First-principles data

Within r²SCAN, trigonal RbKNbF6 (P-31c) is found to have an opposite-spin valence band edge below the VBM of 5.39 eV and an absolute difference between majority- and minority-spin CBM energies of 0.42 eV.
cubic Rb2RhCl6 (Fm-3m) was studied in HSE06, where its size of the largest magnetic moment inside any rhodium atomic sphere equals 0.69 Bohr magnetons.